Compound, Space group, Case, Theory, Remark, Result
barium calcium palladium oxide Ba₂CaPd₃O₆, "Fmmm, no. 69", -, r²SCAN, without LO-TO splitting, top zone-centre optical mode 576 1/cm
HfZrSeS5, Pm, holes, r2SCAN + SOC, "The undoped crystal's own electrons and holes change the coefficient by 10 μV/K or more up to 10¹⁸ per cm³ at 900 K, and the second set's often at heavier doping and lower temperature too. Those values hang on the gap, and on giving electrons and holes the same relaxation time. r2SCAN usually makes a gap too narrow. HSE06 gives these bands a gap of 1.76 eV", thermoelectric power (TEP) at 300 K with doping of 1e+18 per cubic centimetre 583 μV/K; thermoelectric power (TEP) at 300 K with doping of 1e+19 per cubic centimetre 386 μV/K; thermoelectric power (TEP) at 300 K with doping of 1e+20 per cubic centimetre 200 μV/K; thermoelectric power (TEP) at 300 K with doping of 1e+21 per cubic centimetre 49 μV/K